DFT results

Ba2InGaBi2 (Pm); HSE06 hybrid DFT (remark: doubtful: it includes the strain energy of another functional's geometry); energy of mixing from BaGaBi and BaInBi in the P3m1 structure 4.731 meV/atom